GW (G0W0@HSE06) predicts that Au2SiO3 (P21/m) has a calculated energy gap of 2.86 eV. AM05 gives Cu3Ga (Fm-3m) a calculated energy gap of 0.00 eV. OFR2 predicts that Ti4Al3 (P6/mmm) (+2% uniaxial strain along [11-20], other dimensions held) has a calculated energy gap of 0.00 eV. r²SCAN gives NaYPo2 (R-3m) a calculated energy gap of 1.34 eV. HSE predicts that Pt2ZnPb2 (P-3m1) (on the lattice of Pt2ZnGa2) has a calculated energy gap of 0.00 eV. r²SCAN predicts that NbS3 (niobium trisulfide) (Cmcm) has a calculated energy gap of 0.00 eV. When NbS3 (type II, P21/m) is measured, the band gap is 0.38 eV (Peierls (CDW) gap 2Δ, below the Peierls transition, resistivity). GGA-PBEsol predicts that LaNiRuIn2 (P4/nmm) has a calculated energy gap of 0.00 eV. HISS gives MnFe8Pd2Ni (Pmm2) (-1.2% uniaxial strain along [001]) a calculated energy gap of 0.00 eV. DFT-LDA gives Cs2AgAuCl6 (I4/mmm) (+2.4% uniaxial strain along [001]) a calculated energy gap of 0.17 eV. TASK predicts that CsBH2F2 (Imm2) has a calculated energy gap of 8.09 eV. r²SCAN predicts that Pb4SnSe2Te3 (R3m) (at 4 GPa) has a calculated energy gap of 0.39 eV. HSE gives La3RuSn (Pm-3m) (at 4 GPa) a calculated energy gap of 0.00 eV. HSE12 predicts that Ti4CoHg3 (P4/mmm) (on the lattice of Ti4CoZn3) has a calculated energy gap of 0.00 eV. HSE gives Hg4Zn2SeTe5 (Cm) a calculated energy gap of 0.38 eV. SOGGA11 predicts that CuInSn (R-3m) has a calculated energy gap of 0.00 eV. GGA-PBEsol predicts that Ti2Co2SiGe (Pm) (Pm order with 42% unlike pairs) has a calculated energy gap of 0.00 eV. v2-sregTM predicts that B19 MoRh (Pmma) (+2.4% uniaxial strain along [100], other dimensions held) has a calculated energy gap of 0.00 eV. As measured, unstrained MoRh (phase not stated) has a band gap of 0 eV (a metal, no gap). HSE gives VTi2Si3C6 (P3m1) (+2% uniaxial strain along [11-20]) a calculated energy gap of 0.00 eV. GW (G0W0@HSE06) gives Ba3ZrTi2O9 (Cmmm) (at 6 GPa) a calculated energy gap of 3.98 eV. r²SCAN predicts that BaYCu2Ge2 (P-3m1) has a calculated energy gap of 0.00 eV. r²SCAN gives Mg4Zn3CdSe8 (C2) a calculated energy gap of 2.43 eV. DFT-LDA gives Tl2PBi (I-42d) a calculated energy gap of 0.00 eV. LAK gives Mg5SSeTe3 (R3m) (-2.4% uniaxial strain along [1-100]) a calculated energy gap of 2.37 eV. HSE gives LaLuS3 (Pnma) a calculated energy gap of 3.39 eV.